{"formula": "a-InGaZnO4 obtained at a quenching rate of 270 K ps⁻¹", "case": "In atom (with a share of the trapped electrons; neighbours O at 2.07, 2.07 and 2.14 Å; nearest metal In at 2.66 Å; 2.84 Å from the defect) at an O vacancy holding one H (charge -1; as H on metal; the missing O was bonded to 1 In, 1 Ga and 1 Zn; nearest metals Zn at 1.5 Å, Ga at 2.0 Å, In at 2.8 Å, In at 3.2 Å and Ga at 3.3 Å)", "xc": "r2SCAN meta-GGA", "remark": "not checked against measurements; a learned potential made the glass; it may ionize in a larger cell; metals trap two of the electrons, and in HSE06 such forms are almost never as stable as charge +1; without the cell's charged background, about 0.2 eV higher per unit of positive charge; with the core hole its sign may differ", "In 1s binding energy shift in the initial-state approximation, relative to the In mean in the pristine film [eV]": -0.02, "initial-state In 1s core-level shift (CLS) from the same atom's binding energy in the pristine structure [eV]": 0.23}